AgLi2PS4 (space group I-42m), +2.25% shear strain between [100] and [001] by M06-2X → computed band gap 5.62 eV
intermetallic TiAgCu2 (space group #225) by HISS+SOC → computed band gap 0.00 eV
Cs2PbClBr5 (space group I4mm) by GGA-PBEsol → computed band gap 0.26 eV
intermetallic Ti5MoCo4 (space group #123), +0.75% (110) biaxial strain by HSE06 → computed band gap 0.00 eV
Ca3PbS4 (space group P4/mmm) by HISS → computed band gap 1.88 eV
ordered Na0.5Li0.5AlO2 (space group #166), 1/1 superlattice by GW (G0W0 from r2SCAN) → computed band gap 8.54 eV
MoZn2 (space group R-3m) by HSE06 → computed band gap 0.00 eV
Mg3ZnO4 (space group P3m1), +2% uniaxial strain along [0001], other dimensions held by WC → computed band gap 1.99 eV
ordered AlP0.4As0.6 (space group #119), at a pressure of 6 GPa by r²SCAN → computed band gap 1.66 eV
intermetallic YNi3Cu2 (space group #191), +1.5% (0001) biaxial strain by vdW-DF3-opt2 → computed band gap 0.00 eV
ordered In0.5Ga0.25Al0.25P (space group #160) by evGW0@PBEsol → computed band gap 1.81 eV [experiment: In0.5Ga0.25Al0.25P (alloy, F-43m): band gap 2.25 eV (disordered alloy, at direct-indirect crossover composition)]
ZrFeRhGa (space group F-43m), +1.5% biaxial strain in the (001) plane by HSE06 (remark: doubtful) → computed band gap 0.72 eV